Formula & System & Method & Remark & ¹⁷O quadrupole coupling C_Q (eQV_zz/h) [MHz] \\
\hline
a-InGaZnO$_{4}$ & O atom (bonded to 1 In and 2 Ga; 3.40 Å from the defect) at interstitial H (charge +1; as a hydroxyl; nearest metals Ga at 2.4 Å, Ga at 2.7 Å, Zn at 2.7 Å, Ga at 2.8 Å and Ga at 3.2 Å) & LAK on r²SCAN geometries & such values missed their lab check; a learned potential made the glass; includes a lasting rearrangement of the glass & 4.94 \\